Simulation summary

Pt7RhO15Cl [R3], (10-11) surface; r2SCAN; specific surface energy 1.06 J m-2
BiNi2ScO6 [R3]; HSE06; maximum local magnetic moment 1.72 Bohr magnetons; saturation magnetization 0.00 T; lowest energy among non-FM spin configurations, referenced to FM -1 meV per magnetic atom
CaHf2GeO7 [Cmcm]; r2SCAN; modulus of rigidity (G) 124 GPa; Young's modulus E 310 GPa
B14As3P11 [C2], (31-1) surface; r2SCAN+rVV10 (remark: may be polar); specific surface energy 2.49 J m-2